Simulation summary

rSCAN predicts that Ti2Si [P63/mmc] (remark: doubtful: it includes the strain energy of another functional's geometry) has an energy relative to the P-62m structure of 72.73 meV/atom.
vdW-DF-cx predicts that tetragonal Ti₂Ge [P4/nmm, no. 129] (remark: doubtful: it includes the strain energy of another functional's geometry) has an energy relative to the P-62m structure of 25.67 meV/atom.
LDA (VWN) gives hexagonal CaCuAl [P6̄m2, no. 187] (remark: doubtful: it includes the strain energy of another functional's geometry) an energy relative to the P-62m structure of 78.17 meV/atom.
HSE06 gives TiNbGe [I4/mmm] (remark: doubtful: it includes the strain energy of another functional's geometry) an energy relative to the P-62m structure of 64.54 meV/atom.
SCAN gives tetragonal PtAg₅ [P4/mmm, no. 123] (remark: doubtful: it includes the strain energy of another functional's geometry) an energy relative to the P-62m structure of -0.41 meV/atom.